Simulation summary

Q: What does r2SCAN+rVV10 give for TaOsTe₄ (Pmn2₁)?
A: The exfoliation energy (E_exf) is 23.6 meV Å⁻².